Relaxed structures from a DFT study of Hf on Si's site at the 30° Shockley partial in Si (Fd-3m)

They can include metastable forms and reference structures, such as a clean host or a free molecule. Learned potentials proposed many of the starting structures, and made any amorphous part.

The defect in the perfect supercell (HfSi575, charge -2), relaxed in r2SCAN:
576
Lattice="20.0042 -18.8602 0 20.0042 18.8602 0 0 0 15.3993" pbc="T T T"
Si 20.009 -16.499 0.005
Si 22.23 -15.717 0.005
Si 15.561 -13.355 0.004
Si 22.227 -13.36 0.004
Si 17.784 -12.571 0.003
Si 24.449 -12.578 0.003
Si 11.114 -10.215 0.004
Si 17.782 -10.214 0.003
Si 24.446 -10.219 0.001
Si 13.336 -9.43 0.003
Si 20.005 -9.429 0.001
Si 26.671 -9.444 -0.001
Si 13.336 -7.073 0.004
Si 20.002 -7.072 0.001
Si 8.892 -6.288 0.005
Si 15.559 -6.287 0.003
Si 8.893 -3.931 0.005
Si 15.56 -3.93 0.003
Si 35.582 -3.922 0.012
Si 4.448 -3.146 0.007
Si 11.115 -3.146 0.004
Si 17.783 -3.144 0.002
Si 4.447 -0.789 0.005
Si 11.115 -0.789 0.005
Si 17.783 -0.787 0.004
Si 37.798 -0.778 0.005
Si 0.01 0.003 0.007
Si 6.67 -0.006 0.005
Si 13.338 -0.004 0.005
Si 20.006 -0.001 0.002
Si 33.355 0.008 -0.001
Si 6.668 2.35 0.005
Si 13.338 2.353 0.007
Si 20.005 2.357 0.006
Si 26.674 2.357 -0.001
Si 33.343 2.365 0.002
Si 8.891 3.132 0.006
Si 15.562 3.137 0.009
Si 22.228 3.143 0.003
Si 35.568 3.149 0.003
Si 8.888 5.487 0.004
Si 15.562 5.493 0.015
Si 22.227 5.5 0.008
Si 28.895 5.504 0.002
Si 11.114 6.27 0.009
Si 17.783 6.284 0.013
Si 24.45 6.286 0.005
Si 31.119 6.288 0.002
Si 11.113 8.626 0.01
Si 17.785 8.642 0.017
Si 24.45 8.643 0.008
Si 20.007 9.429 0.014
Si 26.672 9.43 0.006
Si 20.012 11.786 0.017
Si 26.674 11.787 0.007
Si 22.233 12.571 0.011
Si 22.231 14.929 0.008
Si 17.799 15.722 0.01
Si 13.368 9.319 0.054
Si 15.678 12.581 0.057
Si 13.567 11.628 0.156
Si 18.896 -15.716 1.929
Si 18.893 -13.359 1.928
Si 25.562 -13.362 1.928
Si 14.449 -12.571 1.928
Si 21.115 -12.575 1.928
Si 14.448 -10.214 1.928
Si 21.114 -10.217 1.927
Si 27.785 -10.223 1.925
Si 10.002 -9.43 1.929
Si 16.67 -9.429 1.927
Si 23.336 -9.433 1.926
Si 10.002 -7.073 1.93
Si 16.67 -7.072 1.927
Si 23.335 -7.076 1.921
Si 30.032 -7.088 1.888
Si 12.224 -6.288 1.928
Si 18.892 -6.286 1.925
Si 25.559 -6.293 1.915
Si 32.276 -6.322 1.936
Si 5.559 -3.931 1.932
Si 12.226 -3.931 1.929
Si 18.894 -3.929 1.927
Si 25.573 -3.935 1.91
Si 32.253 -3.949 1.887
Si 27.805 -3.159 1.899
Si 7.781 -3.147 1.931
Si 14.449 -3.145 1.928
Si 21.117 -3.144 1.923
Si 34.467 -3.143 1.928
Si 1.119 -0.784 1.933
Si 7.781 -0.79 1.931
Si 14.449 -0.788 1.93
Si 21.117 -0.786 1.926
Si 27.794 -0.796 1.909
Si 34.459 -0.784 1.926
Si 3.34 0 1.932
Si 10.004 -0.007 1.931
Si 16.672 -0.002 1.93
Si 23.34 -0.001 1.922
Si 30.013 0.002 1.914
Si 36.682 0.001 1.929
Si 10.003 2.349 1.932
Si 3.338 2.357 1.93
Si 16.672 2.354 1.936
Si 23.339 2.357 1.927
Si 30.009 2.361 1.921
Si 36.678 2.359 1.928
Si 5.56 3.141 1.93
Si 12.226 3.133 1.934
Si 18.894 3.142 1.932
Si 25.562 3.142 1.924
Si 32.232 3.147 1.926
Si 12.229 5.488 1.937
Si 18.894 5.5 1.938
Si 25.561 5.5 1.929
Si 32.23 5.504 1.928
Si 7.782 6.28 1.929
Si 21.116 6.286 1.934
Si 27.783 6.288 1.927
Si 21.117 8.644 1.939
Si 27.783 8.645 1.931
Si 10.006 9.416 1.928
Si 16.68 9.423 1.947
Si 23.339 9.429 1.935
Si 23.342 11.786 1.938
Si 25.563 12.573 1.933
Si 18.907 14.932 1.939
Si 21.126 15.719 1.936
Si 14.463 6.241 1.963
Si 14.472 8.583 1.98
Si 16.738 11.785 1.982
Si 18.943 12.574 1.966
Si 24.451 -10.217 3.849
Si 26.675 -9.434 3.848
Si 20.002 -7.073 3.849
Si 26.683 -7.076 3.834
Si 22.225 -6.288 3.845
Si 28.911 -6.292 3.82
Si 22.233 -3.931 3.844
Si 28.904 -3.936 3.832
Si 31.128 -3.159 3.819
Si 24.458 -3.147 3.837
Si 24.454 -0.789 3.844
Si 31.126 -0.796 3.834
Si 26.679 -0.008 3.837
Si 33.345 -0.001 3.849
Si 26.676 2.352 3.845
Si 33.343 2.357 3.85
Si 28.896 3.144 3.845
Si 20.007 -16.503 3.854
Si 22.23 -15.718 3.854
Si 15.559 -13.359 3.852
Si 22.228 -13.36 3.853
Si 17.782 -12.574 3.853
Si 24.451 -12.575 3.852
Si 11.113 -10.215 3.853
Si 17.781 -10.216 3.852
Si 13.336 -9.43 3.853
Si 20.003 -9.431 3.851
Si 13.335 -7.073 3.853
Si 8.891 -6.288 3.856
Si 15.556 -6.287 3.85
Si 8.893 -3.931 3.856
Si 15.56 -3.93 3.853
Si 35.57 -3.931 3.86
Si 4.451 -3.144 3.858
Si 11.115 -3.146 3.855
Si 17.782 -3.143 3.851
Si 4.45 -0.787 3.857
Si 11.116 -0.79 3.856
Si 17.782 -0.786 3.856
Si 37.791 -0.786 3.855
Si 0.005 0 3.856
Si 6.672 -0.002 3.856
Si 13.338 -0.005 3.856
Si 20.005 0 3.852
Si 6.671 2.355 3.855
Si 13.339 2.352 3.86
Si 20.004 2.358 3.857
Si 8.893 3.139 3.855
Si 15.565 3.126 3.87
Si 22.227 3.144 3.853
Si 35.565 3.143 3.852
Si 8.893 5.497 3.855
Si 15.57 5.478 3.886
Si 22.226 5.501 3.859
Si 28.895 5.502 3.85
Si 11.116 6.28 3.858
Si 17.785 6.283 3.868
Si 24.449 6.286 3.855
Si 31.118 6.288 3.852
Si 11.117 8.638 3.859
Si 17.785 8.641 3.874
Si 24.449 8.644 3.86
Si 13.342 9.418 3.874
Si 20.009 9.428 3.869
Si 26.671 9.432 3.855
Si 13.348 11.778 3.896
Si 20.032 11.785 3.889
Si 26.672 11.788 3.859
Si 15.572 12.572 3.875
Si 22.247 12.572 3.873
Si 22.234 14.93 3.862
Si 17.788 15.716 3.859
Si 18.895 -15.717 5.778
Si 18.893 -13.36 5.777
Si 25.562 -13.361 5.777
Si 14.447 -12.573 5.777
Si 21.116 -12.574 5.777
Si 14.447 -10.216 5.777
Si 21.115 -10.217 5.775
Si 27.785 -10.218 5.775
Si 10.002 -9.429 5.778
Si 16.669 -9.43 5.776
Si 23.338 -9.432 5.773
Si 10.004 -7.073 5.78
Si 16.665 -7.073 5.774
Si 23.34 -7.074 5.766
Si 30.012 -7.076 5.758
Si 12.226 -6.287 5.779
Si 18.885 -6.288 5.77
Si 25.566 -6.29 5.759
Si 32.235 -6.291 5.819
Si 5.561 -3.93 5.783
Si 12.227 -3.931 5.779
Si 18.894 -3.93 5.774
Si 25.566 -3.932 5.763
Si 32.234 -3.934 5.759
Si 7.783 -3.145 5.781
Si 14.45 -3.146 5.779
Si 21.117 -3.144 5.769
Si 27.789 -3.148 5.759
Si 34.455 -3.145 5.781
Si 1.115 -0.787 5.781
Si 7.783 -0.788 5.78
Si 14.45 -0.789 5.781
Si 21.117 -0.786 5.774
Si 27.789 -0.79 5.764
Si 34.455 -0.787 5.776
Si 3.337 -0.001 5.78
Si 10.005 -0.003 5.78
Si 16.673 -0.004 5.785
Si 23.34 -0.001 5.768
Si 30.012 -0.005 5.759
Si 36.677 0 5.779
Si 3.336 2.356 5.779
Si 10.005 2.355 5.781
Si 16.674 2.352 5.795
Si 23.339 2.357 5.775
Si 30.009 2.355 5.767
Si 36.676 2.358 5.777
Si 5.559 3.141 5.779
Si 12.227 3.141 5.783
Si 18.894 3.143 5.785
Si 25.562 3.141 5.77
Si 32.23 3.144 5.773
Si 12.226 5.499 5.786
Si 18.893 5.502 5.794
Si 25.562 5.499 5.777
Si 32.229 5.502 5.776
Si 7.781 6.284 5.779
Si 14.447 6.288 5.798
Si 21.116 6.286 5.788
Si 27.782 6.293 5.772
Si 14.445 8.648 5.811
Si 21.115 8.644 5.795
Si 27.783 8.648 5.778
Si 10.004 9.427 5.78
Si 16.669 9.431 5.797
Si 23.338 9.429 5.787
Si 16.666 11.788 5.811
Si 23.345 11.786 5.798
Si 18.892 12.573 5.799
Si 25.566 12.573 5.789
Si 18.895 14.93 5.787
Si 21.118 15.716 5.784
Si 20.006 -16.503 7.703
Si 22.228 -15.718 7.703
Si 15.559 -13.358 7.701
Si 22.227 -13.361 7.702
Si 17.781 -12.573 7.701
Si 24.449 -12.576 7.701
Si 11.114 -10.214 7.702
Si 17.78 -10.216 7.7
Si 24.448 -10.218 7.698
Si 13.337 -9.429 7.702
Si 20.002 -9.431 7.698
Si 26.67 -9.433 7.698
Si 13.337 -7.072 7.703
Si 19.993 -7.074 7.692
Si 26.669 -7.075 7.687
Si 8.895 -6.288 7.707
Si 15.559 -6.287 7.702
Si 22.211 -6.287 7.682
Si 28.894 -6.29 7.679
Si 8.894 -3.931 7.705
Si 15.561 -3.931 7.703
Si 22.225 -3.93 7.693
Si 28.898 -3.932 7.685
Si 35.562 -3.93 7.712
Si 4.449 -3.145 7.707
Si 11.117 -3.145 7.704
Si 17.785 -3.147 7.701
Si 24.448 -3.143 7.686
Si 31.12 -3.142 7.68
Si 4.449 -0.788 7.705
Si 11.117 -0.788 7.705
Si 17.786 -0.791 7.706
Si 24.449 -0.786 7.692
Si 31.119 -0.782 7.688
Si 37.789 -0.786 7.705
Si 0.003 -0.001 7.705
Si 6.671 -0.002 7.704
Si 13.339 -0.003 7.705
Si 20.007 -0.002 7.701
Si 26.672 0 7.686
Si 33.342 0.002 7.698
Si 6.67 2.355 7.704
Si 13.339 2.355 7.707
Si 20.007 2.356 7.707
Si 26.673 2.359 7.694
Si 33.342 2.36 7.699
Si 8.893 3.141 7.705
Si 22.229 3.141 7.703
Si 35.565 3.145 7.701
Si 15.558 3.15 7.716
Si 28.891 3.157 7.683
Si 8.892 5.499 7.704
Si 15.552 5.513 7.73
Si 22.229 5.499 7.709
Si 28.893 5.511 7.694
Si 11.114 6.287 7.709
Si 17.777 6.293 7.718
Si 24.452 6.284 7.704
Si 31.118 6.29 7.7
Si 11.113 8.646 7.711
Si 24.451 8.642 7.709
Si 17.771 8.652 7.729
Si 13.333 9.441 7.738
Si 19.997 9.432 7.719
Si 26.674 9.43 7.706
Si 19.99 11.789 7.731
Si 26.679 11.787 7.71
Si 15.548 12.573 7.739
Si 22.219 12.572 7.718
Si 22.231 14.929 7.709
Si 17.782 15.716 7.71
Si 13.32 11.8 7.776
Si 18.895 -15.716 9.627
Si 18.892 -13.359 9.626
Si 25.56 -13.363 9.626
Si 14.449 -12.569 9.626
Si 21.114 -12.575 9.625
Si 14.449 -10.213 9.627
Si 21.111 -10.218 9.623
Si 27.78 -10.22 9.624
Si 10.003 -9.43 9.629
Si 16.671 -9.429 9.626
Si 23.332 -9.433 9.62
Si 30.001 -9.431 9.633
Si 10.005 -7.073 9.631
Si 16.671 -7.072 9.626
Si 23.308 -7.076 9.605
Si 30.006 -7.072 9.606
Si 12.227 -6.288 9.629
Si 18.893 -6.288 9.623
Si 25.517 -6.287 9.588
Si 5.56 -3.931 9.631
Si 12.227 -3.931 9.629
Si 18.895 -3.931 9.626
Si 25.555 -3.929 9.611
Si 32.229 -3.93 9.606
Si 7.782 -3.146 9.63
Si 14.45 -3.145 9.628
Si 21.117 -3.145 9.621
Si 27.779 -3.14 9.605
Si 34.451 -3.138 9.633
Si 1.116 -0.787 9.629
Si 7.782 -0.789 9.629
Si 14.45 -0.788 9.629
Si 21.118 -0.787 9.625
Si 27.782 -0.78 9.611
Si 34.455 -0.781 9.624
Si 3.337 -0.002 9.629
Si 10.005 -0.004 9.629
Si 16.673 -0.003 9.629
Si 23.341 -0.001 9.621
Si 29.993 0.041 9.588
Si 36.678 0.003 9.628
Si 3.336 2.356 9.627
Si 10.004 2.353 9.629
Si 16.672 2.355 9.633
Si 23.341 2.356 9.627
Si 30 2.387 9.607
Si 36.677 2.36 9.626
Si 5.558 3.14 9.628
Si 12.227 3.138 9.63
Si 18.894 3.143 9.632
Si 25.563 3.142 9.623
Si 32.231 3.151 9.621
Si 12.226 5.495 9.632
Si 18.892 5.502 9.638
Si 25.563 5.5 9.629
Si 32.231 5.507 9.625
Si 7.778 6.282 9.628
Si 21.116 6.286 9.634
Si 27.785 6.287 9.626
Si 21.114 8.644 9.638
Si 27.785 8.644 9.63
Si 23.338 9.428 9.633
Si 23.34 11.786 9.635
Si 25.563 12.572 9.632
Si 18.898 14.931 9.633
Si 21.12 15.715 9.632
Si 32.229 -6.288 9.738
Si 14.438 6.311 9.656
Si 14.42 8.679 9.688
Si 16.652 9.443 9.655
Si 16.626 11.802 9.691
Si 18.865 12.574 9.658
Si 24.445 -12.58 11.55
Si 24.443 -10.221 11.546
Si 20.005 -9.429 11.55
Si 26.663 -9.438 11.545
Si 20.002 -7.072 11.55
Si 26.606 -7.075 11.505
Si 22.224 -6.287 11.545
Si 28.802 -6.281 11.463
Si 22.227 -3.93 11.546
Si 28.887 -3.923 11.533
Si 24.45 -3.144 11.541
Si 31.081 -3.058 11.463
Si 24.451 -0.786 11.546
Si 31.101 -0.723 11.506
Si 26.674 0 11.541
Si 33.346 0.012 11.545
Si 26.674 2.358 11.548
Si 33.344 2.368 11.547
Si 28.896 3.148 11.546
Si 20.008 -16.501 11.552
Si 22.229 -15.719 11.552
Si 15.561 -13.353 11.551
Si 22.224 -13.361 11.55
Si 17.784 -12.57 11.551
Si 11.115 -10.215 11.553
Si 17.782 -10.213 11.551
Si 13.337 -9.43 11.552
Si 13.338 -7.073 11.553
Si 8.892 -6.288 11.555
Si 15.56 -6.287 11.552
Si 8.893 -3.931 11.555
Si 15.561 -3.93 11.553
Si 35.578 -3.929 11.552
Si 4.448 -3.146 11.556
Si 11.116 -3.146 11.554
Si 17.784 -3.145 11.551
Si 4.447 -0.789 11.554
Si 11.116 -0.789 11.554
Si 17.784 -0.788 11.553
Si 37.794 -0.78 11.553
Si 0.007 0.001 11.553
Si 6.67 -0.005 11.553
Si 13.338 -0.003 11.554
Si 20.006 -0.001 11.551
Si 6.668 2.351 11.553
Si 13.338 2.354 11.556
Si 20.006 2.357 11.555
Si 8.891 3.135 11.552
Si 15.56 3.14 11.557
Si 22.229 3.142 11.552
Si 35.569 3.152 11.55
Si 8.888 5.49 11.552
Si 15.559 5.496 11.562
Si 22.228 5.5 11.557
Si 28.896 5.504 11.552
Si 11.112 6.276 11.553
Si 17.78 6.288 11.562
Si 24.451 6.285 11.554
Si 31.119 6.288 11.551
Si 11.118 8.63 11.551
Si 17.777 8.647 11.568
Si 24.451 8.643 11.557
Si 20.002 9.429 11.563
Si 26.673 9.43 11.555
Si 13.304 9.516 11.615
Si 20.008 11.788 11.564
Si 26.674 11.787 11.556
Si 15.464 12.573 11.618
Si 22.23 12.572 11.559
Si 22.231 14.929 11.557
Si 17.791 15.72 11.554
Si 13.175 11.896 11.827
Si 29.786 -7.24 13.33
Si 32.319 -3.661 13.33
Si 18.911 -15.698 13.477
Si 25.539 -13.389 13.476
Si 18.902 -13.346 13.477
Si 14.449 -12.571 13.477
Si 21.122 -12.567 13.477
Si 27.739 -10.282 13.473
Si 14.448 -10.214 13.478
Si 21.118 -10.211 13.475
Si 10.003 -9.43 13.478
Si 16.671 -9.43 13.477
Si 23.34 -9.429 13.473
Si 10.003 -7.073 13.48
Si 16.67 -7.072 13.477
Si 23.335 -7.073 13.472
Si 12.226 -6.288 13.478
Si 18.892 -6.287 13.475
Si 25.556 -6.287 13.461
Si 5.559 -3.931 13.481
Si 12.227 -3.931 13.478
Si 18.895 -3.93 13.476
Si 25.561 -3.93 13.466
Si 7.782 -3.146 13.479
Si 14.45 -3.145 13.478
Si 21.117 -3.144 13.473
Si 27.784 -3.142 13.458
Si 34.549 -3.054 13.473
Si 1.112 -0.791 13.479
Si 7.781 -0.789 13.479
Si 14.45 -0.788 13.479
Si 21.117 -0.786 13.475
Si 27.786 -0.784 13.466
Si 34.501 -0.718 13.473
Si 3.333 -0.009 13.479
Si 10.004 -0.004 13.479
Si 16.673 -0.003 13.478
Si 23.34 -0.001 13.472
Si 30.007 0.007 13.461
Si 36.713 0.045 13.478
Si 3.327 2.345 13.478
Si 10.003 2.353 13.479
Si 16.672 2.354 13.482
Si 23.34 2.357 13.477
Si 30.008 2.364 13.473
Si 36.696 2.39 13.477
Si 5.547 3.121 13.478
Si 12.226 3.138 13.48
Si 18.894 3.142 13.481
Si 25.563 3.143 13.474
Si 32.232 3.147 13.474
Si 12.227 5.494 13.48
Si 18.893 5.5 13.485
Si 25.562 5.5 13.479
Si 32.231 5.504 13.476
Si 7.752 6.237 13.477
Si 14.45 6.278 13.486
Si 21.116 6.286 13.483
Si 27.784 6.289 13.477
Si 14.448 8.633 13.482
Si 21.116 8.644 13.486
Si 27.784 8.646 13.479
Si 9.952 9.314 13.472
Si 16.669 9.43 13.495
Si 23.339 9.429 13.483
Si 16.68 11.789 13.484
Si 23.342 11.786 13.484
Si 18.901 12.571 13.488
Si 25.563 12.572 13.482
Si 18.898 14.929 13.481
Si 21.119 15.713 13.482
Hf 31.874 -6.03 14.102
Si 28.897 -6.321 15.347
Si 31.149 -3.134 15.348
Si 26.663 -7.083 15.389
Si 22.224 -6.287 15.397
Si 22.229 -3.93 15.397
Si 28.921 -3.948 15.359
Si 24.453 -3.145 15.392
Si 24.452 -0.787 15.396
Si 31.127 -0.774 15.387
Si 26.675 -0.002 15.392
Si 28.896 3.147 15.398
